Sm3CuSiS7 (P63): theory against experiment

### Density
| source | value | notes |
|---|---|---|
| r2SCAN meta-GGA | 5.06 g/cm³ | calculated |
| r2SCANh | 5.07 g/cm³ | calculated |
| r2SCAN+rVV10 | 5.13 g/cm³ | calculated |
| measured | 5.143 g/cm³ | hexagonal, calculated from X-ray cell |